{"formula": "Y4Bi3PS4", "sg": "I-42m", "xc": "LDA", "remark": "doubtful: it includes the strain energy of another functional's geometry", "YBiS–YPS mixing energy (P4/nmm endmembers as reference) [meV per atom]": 14.54}
{"formula": "Y4BiP3S4", "sg": "I-42m, tetragonal", "xc": "SG4", "remark": "doubtful: the cell and its end members may not have kept one structure", "YBiS–YPS mixing energy (P4/nmm endmembers as reference) [meV per atom]": 11.96}